DFT results

r²SCAN gives LuZnSn (P6₃/mmc, no. 194) a cell volume per atom of 22.0 Å3/atom. r2SCAN, for the best-conducting or the mean polarisation predicts that LiMgPtGe (F-43m) has a ħω_p of the lowest plasmon (most conductive polarisation or polarisation average) of 2.11 eV.